DFT results

We ran r2SCAN+rVV10 on the reaction Ru(tmm)(CO)3 → Ru(tmm)(CO)2* + CO (Ru(tmm)(CO)3 = tricarbonyl(trimethylenemethane)ruthenium) on (101) face of α-cristobalite (SiO₂) bearing 4.9 OCH₃ groups per square nanometer (supercell area of 1.63 nm²) and found that its transition-state Bader charge of the reacting O atom is -1.41 e, its transition-state Bader charge of the reacting Ru atom is 0.89 e and its transition-state Bader charge of the reacting C atom is 1.13 e. When the reaction O-H* + MoCl5 → O-MoCl4* + HCl at a full inhibitor layer of trimethoxy(propyl)silane (bound by Si(nPr)(OMe)3 + H* → SiC5H13O2* + CH4O; 1.6 per nm²) on a-Ta₂O₅ (4.7 OH/nm²) (supercell area of 1.27 nm²) is calculated with r2SCAN+rVV10 (remark: one patch of a glass that a learned potential made; the slab has a lower form), the transition-state Bader charge of the reacting O atom is -1.12 e, the transition-state Bader charge of the reacting H atom is 0.52 e, the transition-state Bader charge of the reacting Mo atom is 2.19 e and the transition-state Bader charge of the reacting Cl atom is -0.51 e. We ran r2SCAN+rVV10 on the reaction O-H* + ZnEt2 → O-ZnEt* + C2H6 (ZnEt2 = diethylzinc) at a full inhibitor layer of (dimethylamino)trimethylsilane (bound by SiMe3(NMe2) + H* → SiC3H9* + C2H7N; 2.5 per nm²), less one molecule per cell, on a-HfO₂ (6.7 OH/nm²) (supercell area of 1.19 nm²) (remark: one patch of a glass that a learned potential made) and found that its transition-state Bader charge of the reacting O atom is -1.33 e, its transition-state Bader charge of the reacting H atom is 0.45 e, its transition-state Bader charge of the reacting Zn atom is 0.97 e and its transition-state Bader charge of the reacting C atom is -0.38 e. When the reaction C6H6N* + H* → aniline at a full inhibitor layer of aniline (bound by aniline + OH* → C6H6N* + H2O; 3.3 per nm²) on hydroxylated h-La₂O₃(0001) with 10.0 OH nm⁻² (supercell area of 1.20 nm²) is calculated with r2SCAN+rVV10 (remark: the slab has a lower form; the surface has many forms, and lower ones may exist), the transition-state Bader charge of the reacting O atom is -1.34 e, the transition-state Bader charge of the reacting H atom is 0.51 e, the transition-state Bader charge of the reacting N atom is -1.27 e and the transition-state Bader charge of the reacting C atom is -0.08 e. We ran r2SCAN+rVV10 on the reaction MoH(C5H5)2* + H2 → MoH2(C5H5)2* + H* (with that H on an atom that held the fragment, and then MoC10H12 leaves to the gas) on β-Si3N4(0001) with 6.0 OH and 6.0 NH per nm², carrying the product of O-H* + MoCp2H2 → O-MoH(C5H5)2* + H2 (supercell area of 1.50 nm²) (remark: the slab has a lower form) and found that its transition-state Bader charge of the reacting O atom is -1.56 e and its transition-state Bader charge of the reacting Mo atom is 1.47 e. When the reaction Mo(CO)6 → Mo(CO)5* + CO at a full inhibitor layer of octylphosphonic acid (bound by OctPO3H2 → OctPO3H2*; 4.5 per nm²), less one molecule per cell, on a-Al₂O₃ (7.2 OH/nm²) (supercell area of 1.11 nm²) is calculated with r2SCAN+rVV10 (remark: an unconfirmed saddle; one patch of a glass that a learned potential made; the reference layer relaxed to a lower form; the slab has a lower form), the transition-state Bader charge of the reacting O atom is -1.45 e, the transition-state Bader charge of the reacting Mo atom is 1.42 e and the transition-state Bader charge of the reacting C atom is 1.12 e. We ran r2SCAN+rVV10 on the reaction Ru(chd)(CO)3 → C9H7O3Ru* + H* (by C-H scission; Ru(chd)(CO)3 = tricarbonyl(1,3-cyclohexadiene)ruthenium) on amorphous WO3 with 4.1 OH per nm² (a model of tungsten's native oxide) (1.46 nm² cell) (remark: an unconfirmed saddle; one patch of a glass that a learned potential made) and found that its transition-state Bader charge of the reacting O atom is -1.17 e, its transition-state Bader charge of the reacting W atom is 2.84 e, its transition-state Bader charge of the reacting C atom is -0.59 e and its transition-state Bader charge of the reacting H atom is 0.42 e. When the reaction Ru(dmbd)(CO)3 → RuC9H10O3* (in which the surface's O-H bond parts; Ru(dmbd)(CO)3 = tricarbonyl(2,3-dimethylbutadiene)ruthenium) on hydroxylated wurtzite ZnO(0001), with 5.6 bridging OH per nm² (1.08 nm² cell) is calculated with r2SCAN+rVV10 (remark: the polar slab has an unscreened field), the transition-state Bader charge of the reacting O atom is -1.16 e, the transition-state Bader charge of the reacting H atom is 0.59 e and the transition-state Bader charge of the reacting C atom is 1.07 e. We ran r2SCAN+rVV10 on the reaction [C2H3O2]* + CoCp(CO)2 → [C2H3O2]Co(C5H5)(CO)* + CO (CoCp(CO)2 = dicarbonyl(cyclopentadienyl)cobalt) at a full inhibitor layer of acetic acid (bound by AcOH → C2H3O2* + ½ H2; 6.7 per nm²) on bare copper(111) (supercell area of 1.48 nm²) (remark: its electronic state is in doubt) and found that its transition-state Bader charge of the reacting O atom is -1.23 e, its transition-state Bader charge of the reacting Co atom is 0.95 e and its transition-state Bader charge of the reacting C atom is 1.05 e. We ran r2SCAN+rVV10 on the reaction O-H* + Hf(MeCp)2Me(OMe) → O-Hf(MeCp)2(OMe)* + CH4 (Hf(MeCp)2Me(OMe) = methoxo(methyl)bis(methylcyclopentadienyl)hafnium) on a-InGaZnO₄ (6.9 OH/nm²) (supercell area of 1.16 nm²) (remark: one patch of a glass that a learned potential made; the slab has a lower form) and found that its transition-state Bader charge of the reacting O atom is -1.31 e, its transition-state Bader charge of the reacting H atom is 0.49 e, its transition-state Bader charge of the reacting Hf atom is 2.31 e and its transition-state Bader charge of the reacting C atom is -0.45 e. When the reaction [C4H10O3Si]H* + HfCp(NMe2)3 → [C4H10O3Si]Hf(C5H5)(NMe2)2* + HNMe2 (HfCp(NMe2)3 = (cyclopentadienyl)tris(dimethylamido)hafnium) at a full inhibitor layer of butyltrihydroxysilane (bound by Si(nBu)(OH)3 → SiC4H11O3* + ½ H2; 5.4 per nm²), less one molecule per cell, on bare tungsten(110) (supercell area of 1.48 nm²) is calculated with r2SCAN+rVV10 (remark: an unconfirmed saddle; the reference layer relaxed to a lower form), the transition-state Bader charge of the reacting O atom is -1.59 e, the transition-state Bader charge of the reacting H atom is 0.51 e, the transition-state Bader charge of the reacting Hf atom is 2.37 e and the transition-state Bader charge of the reacting N atom is -1.22 e. When the reaction Ru(tmm)(CO)3 → Ru(tmm)(CO)2* + CO (Ru(tmm)(CO)3 = tricarbonyl(trimethylenemethane)ruthenium) at a full inhibitor layer of (dimethylamino)trimethylsilane (bound by SiMe3(NMe2) + H* → SiC3H9* + C2H7N; 2.8 per nm²), less one molecule per cell, on wurtzite-structure (B4) CoO(0001) with 5.7 bridging OH per nm², standing in for the native oxide of cobalt (supercell area of 1.40 nm²) is calculated with r2SCAN+rVV10, the transition-state Bader charge of the reacting O atom is -1.21 e, the transition-state Bader charge of the reacting Ru atom is 0.88 e and the transition-state Bader charge of the reacting C atom is 1.13 e. When the reaction [C2H5O]* + Ru(tmm)(CO)3 → [C2H5O]Ru(tmm)(CO)2* + CO (Ru(tmm)(CO)3 = tricarbonyl(trimethylenemethane)ruthenium) at a full inhibitor layer of ethanol (bound by EtOH + OH* → C2H5O* + H2O; 4.5 per nm²) on hydroxylated m-ZrO₂(-111) with 4.5 bridging OH/nm² (supercell area of 1.33 nm²) is calculated with r2SCAN+rVV10 (remark: an unconfirmed saddle), the transition-state Bader charge of the reacting O atom is -1.24 e, the transition-state Bader charge of the reacting Ru atom is 0.83 e and the transition-state Bader charge of the reacting C atom is 1.14 e. When the reaction Ru(dmpd)* + H2 → RuH(dmpd)* + H* (with that H on an atom that held the fragment) on amorphous TiO2 with 4.1 OH per nm², carrying the product of O-H* + Ru(dmpd)2 → O-Ru(dmpd)* + Hdmpd (1.46 nm² cell) is calculated with r2SCAN+rVV10 (remark: one patch of a glass that a learned potential made; the precursor's own reaction is doubtful), the transition-state Bader charge of the reacting O atom is -1.03 e and the transition-state Bader charge of the reacting Ru atom is 0.83 e. When the reaction [C4H9O3P]H* + Hf(NMe2)4 → [C4H9O3P]Hf(NMe2)3* + HNMe2 (Hf(NMe2)4 = tetrakis(dimethylamido)hafnium) at a full inhibitor layer of butylphosphonic acid (bound by BuPO3H2 → PC4H10O3* + ½ H2; 5.4 per nm²), less one molecule per cell, on bare cobalt(0001) (supercell area of 1.47 nm²) is calculated with r2SCAN+rVV10 (remark: an unconfirmed saddle), the transition-state Bader charge of the reacting O atom is -1.49 e, the transition-state Bader charge of the reacting H atom is 0.57 e, the transition-state Bader charge of the reacting Hf atom is 2.39 e and the transition-state Bader charge of the reacting N atom is -1.28 e. We ran r2SCAN+rVV10 on the reaction O-H* + Hf(NMe2)4 → O-Hf(NMe2)3* + HNMe2 (Hf(NMe2)4 = tetrakis(dimethylamido)hafnium) at a full inhibitor layer of butanethiol (bound by BuSH + OH* → C4H9S* + H2O; 3.8 per nm²), less one molecule per cell, on disordered RuO₂ layer on Ru(0001), with 3.8 OH per nm² (a model of ruthenium's native oxide) (supercell area of 1.57 nm²) (remark: an unconfirmed saddle; one patch of a glass that a learned potential made; the reference layer relaxed to a lower form) and found that its transition-state Bader charge of the reacting O atom is -1.06 e, its transition-state Bader charge of the reacting H atom is 0.56 e, its transition-state Bader charge of the reacting Hf atom is 2.41 e and its transition-state Bader charge of the reacting N atom is -1.27 e. When the reaction [C2H3O2]* + Ru(tmm)(CO)3 → [C2H3O2]Ru(tmm)(CO)2* + CO (Ru(tmm)(CO)3 = tricarbonyl(trimethylenemethane)ruthenium) at a full inhibitor layer of acetic acid (bound by AcOH → C2H3O2* + ½ H2; 7.2 per nm²) on bare Pt(111) (1.67 nm² cell) is calculated with r2SCAN+rVV10 (remark: an unconfirmed saddle), the transition-state Bader charge of the reacting O atom is -1.23 e, the transition-state Bader charge of the reacting Ru atom is 0.91 e and the transition-state Bader charge of the reacting C atom is 1.12 e. We ran r2SCAN+rVV10 on the reaction [C5H7O2]* + MoF6 → F* + [C5H7O2]MoF5* at a full inhibitor layer of acetylacetone (enol) (bound by Hacac → C5H7O2* + ½ H2; 3.3 per nm²) on bare molybdenum(110) (supercell area of 1.54 nm²) and found that its transition-state Bader charge of the reacting O atom is -1.22 e and its transition-state Bader charge of the reacting F atom is -0.74 e. We ran r2SCAN+rVV10 on the reaction C3H7O* + H2 → iPrOH + H* at a full inhibitor layer of isopropanol (bound by iPrOH → C3H7O* + ½ H2; 3.8 per nm²) on bare ruthenium(0001) (supercell area of 1.57 nm²) and found that its transition-state Bader charge of the reacting O atom is -1.10 e.